Computed values

Q: What does BEEF-vdW on rev-vdW-DF2 geometries give for an ordered monolayer of the phosphonic acid C8H19O3P (R-PO(OH)2 → RPO3H* + ½ H2, R = octyl) on bare (100)-oriented ZrN surface (grafting density 3.82 molecules/nm², 2 per simulation cell) (remark: this kind of calculation missed its lab check; such changes were mostly too negative)?
A: The work function shift ΔΦ on coating is 0.34 eV.

Q: What does r2SCAN+rVV10 give for the band of the O-H stretch of weakly hydrogen-bonded OH bonded to Si (one mode per cell) at the reacting site before the step Hf-O-H* + SiMe3(NMe2) → Hf-O-SiMe3* + HNMe2 (earlier: HfCl4 binds at O-H and loses Cl as HCl, then H2O replaces the grafted group's Cl with OH, releasing HCl (three times)) on OH-terminated α-cristobalite SiO2(101) with 4.9 single Si-OH groups per nm² (1.6 nm² per periodic cell) (remark: such values missed their lab check in r2SCAN+rVV10; rough for a hydrogen-bonded group)?
A: The Morse estimate of the anharmonic vibrational wave number is 3484 1/cm.

Q: What does LAK with a full core hole on r2SCAN geometries give for an O atom (neighbours Ga at 1.84 Å (which has 4 O), Ga at 1.92 Å (5 O), Zn at 1.97 Å (4 O)) in amorphous Ga-Zn mixed oxide with a molar Ga-to-Zn ratio of 1:1 (pristine, quenched model 6, 1 eV broadening, energies calibrated against the measured ZnO peak) (remark: such values missed their lab check; a learned potential made the glass)?
A: The oxygen K-edge XAS onset (0.25 Mb cross-section threshold) is 532.40 eV, the intensity-weighted mean energy of the O K-edge absorption (528–548 eV) is 538.74 eV, the energy position of peak 1 of 3 in the O K-edge X-ray absorption near-edge structure is 534.7 eV, the absorption peak position E_peak at the O K edge (peak 2 of 3) is 537.7 eV and the photon energy at the 3rd of 3 O K-edge absorption maxima is 543.9 eV.

Task: estimate the HSE06-D3(BJ)//r2SCAN+rVV10 result for the reaction N-H* + AlCl3 → N-AlCl2* + HCl (first ligand exchange) on AlN(10-10) surface with every top-layer Al capped by one NH2 and every top-layer N capped by one H (in-plane supercell area 0.93 nm²) (remark: r2SCAN+rVV10 missed its lab check on barriers; the path ends above the lowest product, and the step's own rise may be far lower).
Answer: overall barrier height, largest energy difference between any state and a later, higher one, counting desorption 1.49 eV

Task: estimate the DD-r2SCAN result for a C–Zr defect pair (C_O–Zr_Ga) in β-Ga2O3 (space group C2/m) (most stable configuration of each charge state) (remark: not checked against measurements).
Answer: relaxation volume at charge -1, Fermi level at the top of the valence band 17.7 Å^3, relaxation volume in charge state -1 with the Fermi level at the conduction band minimum 10.5 Å^3, strain derivative of the defect formation energy, dE_f/dε, for biaxial tension in the (001) plane, q = -1, EF at the VBM -334 meV/% and dE_f/dε (uniaxial stress ∥ [100], tensile ε > 0, q = -1, EF = E_VBM) -85 meV/%

Task: estimate the rev-vdW-DF2 result for the reaction cyclo[C(CH(CH3)2)CHCHC(CH3)(O)CHCH]* + O* → cyclo[C(C(CH3)2)CHCHC(CH3)(O)CHCH]* + OH* on Ru(10-11) (remark: this method missed its lab check; a lower path, on which other bonds change too, may exist; only an estimate, as no saddle converged).
Answer: energy barrier measured from the isolated adsorbed reactants 1.50 eV

Q: What does PBEsol ΔSCF on r2SCAN+rVV10 geometries give for a surface Ta atom (bonded to H and 10 Ta, and to N and Si of the adsorbate; 0.2 Å above the adsorbate-free surface's top heavy atom) beside reacted trisilylamine (split into H3NSi3 (on Ta) and 6 × H (on Ta)) on Ta(110) (clean surface) (surface coverage 0.81 nm⁻²) (remark: its lab check passed, but had no case like this; other products may be lower)?
A: The Ta 4f7/2 BE (vs. EF, one-point calibration to experiment) is 22.43 eV and the Ta 4f7/2 chemical shift referenced to the substrate's own Ta 4f7/2 line is 0.86 eV.

Q: What does PBEsol give for F solute at the fcc Al Σ3 (112)[1-10] STGB (1.28 solute atoms/nm²) (remark: the same calculation in r2SCAN missed its lab check)?
A: The impurity segregation energy at its preferred segregation site, relative to its preferred site in bulk aluminum (negative if bound) is -0.45 eV.

Task: estimate the ωB97M-V/SMD//B3LYP-D4 result for the aqueous cleavage of the Si-O bond of SiH(SiH3)2-OH (a cluster model of silicon) by acid hydrolysis with H3O⁺ (3 further explicit waters, etchant at 1 mol/L, associative path) (remark: this method missed its lab check; probably too high, as the hydronium must stay beside the bond).
Answer: complexation free energy at 25 °C (reactant complex minus separated reactants) 29.2 kJ mol⁻¹, G_rel of the Si–O bond-forming, H-transfer transition state TS1 (25 °C, zero at separated reactants) 53.6 kJ mol⁻¹, free energy of the adduct intermediate relative to the isolated reactants at 25 °C 43.5 kJ mol⁻¹, G(TS2) − G(separated reactants) for Si–O bond breaking with H transfer at 25 °C 53.2 kJ mol⁻¹ and G(product complex) − G(separated reactants) at 25 °C 30.9 kJ mol⁻¹

Task: estimate the r2SCAN result for an O atom (bonded to 3 In and 1 Zn; 3.78 Å from the defect) at interstitial H (charge +1; as a hydroxyl; nearest metals Zn at 2.3 Å, Zn at 2.4 Å, In at 2.5 Å, In at 2.7 Å and Zn at 2.9 Å) in amorphous In-Zn oxide (In:Zn = 1:5) (remark: such values missed their lab check; a learned potential made the glass).
Answer: ¹⁷O quadrupole coupling C_Q (eQV_zz/h) 2.49 MHz and EFG asymmetry parameter η 0.71

Q: What does binary-encounter-Bethe (BEB) theory on G0W0 levels//ωB97X-D3(BJ) give for gaseous F3NO (name: trifluoramine oxide) (remark: not checked against measurements)?
A: The ionization rate constant Kiz for Maxwellian electrons at Te = 2 eV is 1.3e-17 m³/s, the ionization rate constant Kiz for Maxwellian electrons at Te = 3 eV is 2.4e-16 m³/s, the ionization rate constant Kiz for Maxwellian electrons at Te = 5 eV is 2.9e-15 m³/s and the ionization rate constant Kiz for Maxwellian electrons at Te = 10 eV is 2.5e-14 m³/s.

Q: What does PW6B95-D3(BJ)//ωB97X-D3(BJ) give for the oxidative addition reaction Ir(CH2CHCH2)(CO)2 + CH3OH → IrH(CH2CHCH2)(CH3O)(CO)2 in the gas phase (remark: the same calculation in ωB97M-V missed its lab check on activation energies)?
A: The activation enthalpy at 298 K relative to the separated reactants on the singlet surface is 141.5 kJ mol⁻¹.

Task: estimate the PBEsol result for In_W at the 71° mixed 1/2⟨111⟩ dislocation in W (space group Im-3m) (Burgers vector b = 1/2⟨111⟩, ξ = ⟨111⟩, glide on (110), linear defect density of 1 per 8.2 Å).
Answer: shortest interatomic distance to In in the bulk crystal 2.79 Å and Löwdin charge of In in the bulk -0.75 e

Q: What does r2SCAN+rVV10//rev-vdW-DF2 give for breakdown of SiH3SiHSiH3 already adsorbed on Si/Ti-terminated Ti5Si3(0001) into SiH3SiH* and SiH3* (remark: the same calculation in rev-vdW-DF2 missed its lab check; run without spin, with rev-vdW-DF2's change with spin added; the program warned about an electronic state; the barrier may be far too high, as the top wasn't joined to the reactant; no saddle, as the path falls straight to the products)?
A: The Ea along the proposed path (from the adsorbed reactant) is 0.43 eV.

Q: What does rev-vdW-DF2 give for O(ads) on Mo(321) predosed with Br to 6.3 atoms per nm² (slab cell with a surface area of 1.11 nm²) (remark: this method missed its lab check on clean surfaces)?
A: The ΔE_form (ref. H2O(g) and H2(g)) is -1.40 eV and the change in E_ads with respect to the pristine surface (positive = less strongly bound) is 0.42 eV.

Q: What does harmonic transition-state theory on optB88-vdW//rev-vdW-DF2 give for MoF6* → MoF5* + F* on H-precovered, Si-terminated Mo3Si(110) (14.8 H/nm²) (slab cell with a surface area of 1.35 nm²) (remark: the same calculation in rev-vdW-DF2 missed its lab check on clean surfaces' barriers; any barrier to entering the layer is left out; may be too fast, as any rise to the separated fragments isn't counted)?
A: The common logarithm of the reaction probability per surface collision from the gas phase at 300 °C, layer blocking not included is 0.0.

Q: What does RPBE//rev-vdW-DF2 give for the reaction RhO(MeCp)* → RhO* + (MeCp)* on Rh(100) (remark: this method puts whole depositions too far uphill; a bond is so stretched that an adsorbate may be little more than its pieces)?
A: The surface reaction energy ΔE, each adsorbate in its own cell is -0.23 eV.

Q: What does optB88-vdW//rev-vdW-DF2 give for the decomposition of surface-bound SiH2Cl2 to surface-bound SiHCl2 and H on Si-terminated IrSi(011) (b < a < c) bearing an Si precoverage of 7.6 per nm² (slab cell with a surface area of 1.57 nm²) (remark: not checked against measurements; a pose with a barely broken bond is lower; an adsorbed state may be short-lived)?
A: The surface reaction energy ΔE, each adsorbate in its own cell is -0.99 eV.

Task: estimate the HSE06 ΔSCF on r2SCAN+rVV10 geometries result for a surface Mg atom (bonded to H and 5 O; level with the adsorbate-free surface's top heavy atom; one of 2 alike) beside intact adsorbed SiH3(NMe2) on MgO(100) (clean surface) (surface coverage 0.71 nm⁻²) (remark: its lab check passed, but had no case like this).
Answer: Mg 2p3/2 chemical shift referenced to the substrate's own Mg 2p3/2 line 0.58 eV

Task: estimate the HSE06 result for a Hf–O defect pair (Hf_La–O_i) in A-type La2O3 (most stable configuration of each charge state) (remark: not checked against measurements).
Answer: lowest diagonal component of the elastic dipole tensor in its principal axes, for charge state -1 and a Fermi level at the valence band edge (positive if it swells the crystal) 1.6 eV, intermediate principal value of the force dipole tensor (elastic dipole, positive for dilation of the crystal) in the -1 charge state, EF at the valence band top 1.6 eV and maximum eigenvalue of the elastic dipole tensor Pij for q = -1 and EF = E_VBM (positive = expansive) 8.0 eV

Q: What does RPBE at r2SCAN's lattice give for a Li substitutional on In (Li_In) in bixbyite In2O3 (charge 0, C2 symmetry, local vibrational mode: the 3rd highest of 3, in a phonon gap) (remark: its lab check passed, but had no case like this; may lie within the host's longitudinal optical band)?
A: The harmonic mode frequency ω (80-site supercell, Brillouin zone sampled at one point) is 271 1/cm.

Task: estimate the r2SCAN result for a Zn atom (bonded to 4 O; 3.32 Å from the defect) at an O vacancy with one H 2.7 Å away (charge -1; as H on metal; the missing O was bonded to 1 In and 3 Zn; the metals nearest to the vacant site are Zn at 1.6 Å, Zn at 1.8 Å, In at 2.0 Å, Zn at 2.2 Å and Zn at 3.1 Å) in amorphous In-Ga-Zn oxide (In:Ga:Zn = 5:1:6) (remark: not checked against measurements; a learned potential made the glass; it may ionize in a larger cell; metals trap two of the electrons, and in HSE06 such forms are almost never as stable as charge +1; without the cell's charged background, about 0.2 eV higher per unit of positive charge; with the core hole its sign may differ).
Answer: initial-state ΔBE(Zn 1s) vs. the Zn mean in the defect-free film -0.13 eV and defect-induced initial-state shift in the Zn 1s binding energy of the same atom 0.05 eV

Q: What does r2SCAN + Landauer transport give for N at the Σ3 (112)[1-10] symmetric tilt grain boundary in fcc Ir (interstitial, 2.76 solute atoms per nm²) (remark: this method missed its lab check on pure metals' clean boundaries; the solute changed the boundary's structure; may not be converged)?
A: The segregation-induced change in GB specific resistance is -0.039 fΩ m², the resistance–area product (RA) is 0.536 fΩ m², the average probability of electron reflection is 51.7 % and the areal Landauer conductance is 0.9651 ×10¹⁵ S/m².

Task: estimate the HSE06 on r2SCAN+rVV10 geometries result for cubic (B1) Al0.67Sc0.33N with 4.17% cation-site Si and 4.17% anion-site C substitution (fully relaxed, single Al30Sc16Si2C2N46 SQS) (remark: not checked against measurements).
Answer: valence band edge relative to the wurtzite VBM, with levels aligned at the anions 0.29 eV and conduction-band offset relative to the wurtzite phase, aligned at the anions -0.70 eV

Q: What does ωB97X-D3(BJ) give for the gas-phase abstraction Rh(EtCp)(cod) + OH → Rh(cyclo[C(CH2CH2)CHCHCHCH])(cod) + H2O (cod: 1,5-cyclooctadiene)?
A: The ΔS_rxn at 298 K and 1 bar is 17.4 J/(mol K) and the ZPE contribution to the enthalpy of reaction is -6.6 kJ mol⁻¹.

Q: What does HSE06 give for a vacancy–F defect pair (V_Ca–F_i) in CaF2 (space group Fm-3m) (most stable configuration of each charge state) (remark: the supercell may bias an open shell's anisotropy; not checked against measurements)?
A: The (-1/-2) charge transition level above the VBM at -1.5% hydrostatic volume change is 2.694 eV, the (-1/-2) charge transition level above the VBM at +1.5% hydrostatic volume change is 2.591 eV, the charge transition level ε(-1/-2) relative to the VBM at -2% biaxial strain in the (001) plane, most favorable defect orientation is 2.680 eV, the charge transition level ε(-1/-2) relative to the VBM at +2% biaxial strain in the (001) plane, most favorable defect orientation is 2.430 eV, the (-1/-2) charge transition level above the VBM at -1% strain under uniaxial stress along [110], most favorable defect orientation is 2.644 eV and the (-1/-2) charge transition level above the VBM at +1% strain under uniaxial stress along [110], most favorable defect orientation is 2.610 eV.

Task: estimate the LDA result for an antiparallel bilayer of GaSe-type AlSe on PtSe2 midway between AbC AccA and AbC BaaB stacking (atomic planes listed from the bottom, A/B/C for anions, layers strained to share one in-plane unit cell) (remark: not checked against measurements).
Answer: energy relative to AbC AccA stacking 18.88 meV per unit cell, d_int (distance between the layers' facing atomic planes) 3.120 Å and dipole potential step (upper vacuum relative to lower vacuum) 226.4 mV

Task: estimate the r2SCAN result for a Ga atom (bonded to 5 O; 3.82 Å from the defect) at an O vacancy holding one H (charge +1; as H on metal; the missing O was bonded to 1 In and 3 Ga; nearest metals Ga at 1.9 Å, Ga at 2.1 Å, Ga at 2.5 Å, In at 2.5 Å and Ga at 3.2 Å) in In-Ga-Zn oxide (amorphous, 1:4:1 metal atomic ratio) (remark: not checked against measurements; a learned potential made the glass; without the cell's charged background, about 0.2 eV higher per unit of positive charge; with the core hole its sign may differ).
Answer: initial-state ΔBE(Ga 1s) vs. the Ga mean in the defect-free film -0.03 eV and defect-induced initial-state shift in the Ga 1s binding energy of the same atom 0.05 eV

Task: estimate the result of a mean-field microkinetic model on optB88-vdW//rev-vdW-DF2 (worse than guessing on published processes) for thermal ALD of Ni on Ni(111) from Ni(EtCp)2, then O2, then NH3 (doses: 10 Pa for 2 s then 100 Pa for 10 s then 100 Pa for 10 s, with 5 s purges) (remark: this model missed its lab check; the model has no sink for the precursor's carbon, so any that stays limits growth; saturation is unsure, as dense layers rebuild the surface).
Answer: minimum ALD-window substrate temperature (50–400 °C scanned) 175 °C

Q: What does RPBE//rev-vdW-DF2 give for the bond-breaking step SiH3CH3* → CH3* + SiH3* on Co/Si-terminated CoSi(100) with a pre-adsorbed iPr-dad layer of 0.6 nm⁻² (1.56 nm² cell, iPr-dad: 1,4-diisopropyl-1,4-diazabutadiene) (remark: the barrier may be too high, as the path starts above the reactants' lowest state)?
A: The reverse activation barrier from the separately adsorbed products is 1.20 eV and the transition-state energy referenced to the vapor-phase reactant is 0.78 eV.

Q: What does HSE06 give for C on O's site next to Ti on Hf's site in monoclinic HfO2 (space group P21/c) (charge +1, spin 1/2, on the O site with 3 Hf at a mean 2.08 Å, about C1 symmetry, nucleus: C with 1 O at 1.39 Å, 1 Ti at 1.96 Å and 2 Hf at 2.36 to 2.68 Å, part of the defect and with the most spin) (remark: this charge is never the stable one)?
A: The ¹³C hyperfine tensor eigenvalue with the smallest absolute value is 3.29 MHz, the ¹³C hyperfine tensor eigenvalue with the second-largest absolute value is 13.9 MHz, the ¹³C hyperfine principal value Azz (largest in magnitude) is 173 MHz and the core spin-polarisation contribution to the ¹³C Fermi contact term is -65.5 MHz.

Q: What does HSE06 on r2SCAN geometries give for an In atom (bonded to 6 O; 3.98 Å from the defect) at interstitial H (charge -1; as H on metal; nearest metals In at 1.8 Å, In at 2.1 Å, In at 2.8 Å, In at 2.9 Å and In at 3.5 Å) in amorphous In-Ga mixed oxide with a molar In-to-Ga ratio of 3:1 (remark: such values missed their lab check, which had only other elements; a learned potential made the glass; usually not the lowest form at this charge)?
A: The ¹¹⁵In quadrupolar coupling constant C_Q is 192 MHz.